First-principles data

Compound & System & Method & Defect formation energy [eV] \\
\hline
AlZr$_{2}$N MAX phase & neutral missing aluminum atom, 32-atom host supercell, chemical potentials taken from the elemental phases & DFT-PBEsol & 3.1 \\